Simulation summary

At the detailed balance with unit sticking on rev-vdW-DF2 level, I atom adsorbed on the Si-terminated (112) surface of tetragonal MoSi2 (remark: this method missed its lab check on binding energies) shows a desorption rate constant at 200 °C, log10(k/s⁻¹) of -14.5, a desorption rate constant at 300 °C, log10(k/s⁻¹) of -9.6 and a desorption rate constant at 400 °C, log10(k/s⁻¹) of -6.1.

According to ωB97M-V//ωB97X-D3(BJ), gaseous Ru(EtCp)(dmpd) (name: (2,4-dimethylpentadienyl)(ethylcyclopentadienyl)ruthenium (DER)) (remark: the ion is at best metastable) has a Ru 4d AO contribution to the excess-electron MO (rearranged anion) of 49 %, a C 2p AO contribution to the excess-electron MO (rearranged anion) of 38 %, a Ru 5s AO contribution to the excess-electron MO (rearranged anion) of 5 % and a √⟨r²⟩ for the orbital holding the added electron in the rearranged anion of 2.0 angstrom.

At the rev-vdW-DF2//r²SCAN+rVV10 level, the reaction Zn* + Hhfac(g) → Zn(hfac)* + H* (on O) at a top Zn atom (originally bonded to 3 O) on wurtzite-type ZnO(10-10), clean surface (simulation cell with a 1.34 nm² cross-section parallel to the surface) (remark: not checked against measurements) shows a reaction energy of the ligand's uptake of -2.17 eV.

At the LAK on r²SCAN geometries level, SiGe (space group F-43m) doped with 3.7×10²⁰ cm⁻³ N occupying 1.56% of the Ge sublattice (chemically ordered alloy, ordered neutral dopants, lattice constants fixed at pristine r2SCAN values, dopant site symmetry 3m, SOC neglected) (remark: not checked against measurements) shows a CBM-referenced L-valley energy of the dopant-free host of 0.451 eV.